Au in the Σ5 (001) twist grain boundary of FCC Cu, areal solute density 1/0.64 nm⁻² by r²SCAN (remark: this method missed its lab check) → minimum segregation energy over all sites, relative to a substitutional site in bulk Cu (negative if bound) -0.55 eV